First-principles data

We ran DFT (PBEsol) on a neutral La-on-Cu antisite (4-fold site) in LaCu7O12 (space group Im-3) (40-atom cell, from the pure elements) and found that its defect formation energy is -5.32 eV.

When Hf<sub>2</sub>GaN (11-20) (space group No. 160) (film thickness 9.5 Å) is calculated with r2SCAN meta-GGA, the work function is 3.40 eV.

We ran r2SCAN+D3(BJ) on a neutral Hf vacancy (site 1 of 2) in Hf<sub>3</sub>Ti<sub>2</sub>Se<sub>10</sub> (space group No. 164) (45-atom simulation cell) and found that its calculated gap between filled and empty levels is 0.000 eV.

We ran DFT (PBEsol) on Ti<sub>3</sub>Co<sub>2</sub> (space group No. 123) and found that its spin polarisation near the Fermi level is 9.48 % and its largest spin moment on one atom is 0.861 μB.

As measured, undoped LiNbO3 (trigonal, R3c) has a band gap of 4.0 eV. We ran HSE06 hybrid DFT on Gd substituting for Nb in ilmenite-type LiNbO3 (space group R-3) (1 in 8) and found that its calculated widest gap near the Fermi level is 5.195 eV, its calculated gap between filled and empty levels is 5.195 eV, its net spin moment of the cell is 7 μB and its largest spin moment on one atom is 6.814 μB.

We ran r2SCANh+SOC on a neutral Pt-on-Hf antisite defect in HfZrPtSe<sub>6</sub> (space group No. 156) (36-atom simulation cell) and found that its calculated widest gap near the Fermi level is 0.602 eV and its calculated gap between filled and empty levels is 0.602 eV.

When BaCuSbTe<sub>3</sub> (space group No. 11) is calculated with r2SCAN meta-GGA (remark: doubtful), the hole mass (harmonic mean over directions) is 0.913 m_e.

When a neutral Pt-on-Fe antisite in Fe2CoPt9 (space group P4/mmm) (48-atom cell) is calculated with DFT (PBEsol) (remark: not the ground state), the density of states within about 0.4 eV of the Fermi level is 1.129 states/eV per atom, the spin polarisation near the Fermi level is -34.97 %, the net spin moment of the cell is 40.25 μB and the largest spin moment on one atom is 3.257 μB.

When substitutional Sb on the Si site in Zr<sub>2</sub>Ge<sub>3</sub>SiN<sub>8</sub> (space group No. 160) (substitution level 1/4) is calculated with DFT (PBEsol), the net spin moment of the cell is 0.926 μB and the largest spin moment on one atom is 0.235 μB.

We ran HISS on substitutional Co on the Rh site in Ti<sub>5</sub>Rh<sub>3</sub> (space group No. 229) (substitution level 1/12) and found that its density of states within about 0.4 eV of the Fermi level is 0.740 states/eV per atom.

We ran r2SCAN+rVV10 on a neutral I vacancy in Li<sub>3</sub>ClI<sub>2</sub> (space group No. 44) (30-atom simulation cell) and found that its net spin moment of the cell is 1 μB and its largest spin moment on one atom is 0.036 μB.

We ran r2SCAN+SOC on AuAlS<sub>2</sub> (space group No. 84) and found that its calculated smallest direct gap is 3.821 eV.